DFT results

Ge$_{2}$Sb$_{4}$SeTe$_{7}$ (Cm, #8) | r²SCAN+rVV10 | V/N 30.5 Å^3/atom
WMoSi$_{4}$(1 0 0) slab (Cmmm, #65), 11.2 Å thick film | DFT (LDA) | surface energy 2.58 J/m^2
As2O3 (P21/c), sheet, 1 layer | r²SCAN+rVV10 | electron affinity 2.17 eV
TaTiSi$_{2}$(1 0 0) slab (Cmmm, #65), 3.6 Å thick film | PW91 (remark: doubtful: it includes the strain energy of another functional's geometry) | surface energy 1.99 J/m^2